Compound, Theory, Directional harmonic mean hole mass ⟨1/m_h*⟩⁻¹ [m0]
orthorhombic Sb2Se3, r2SCAN+D3(BJ), 0.540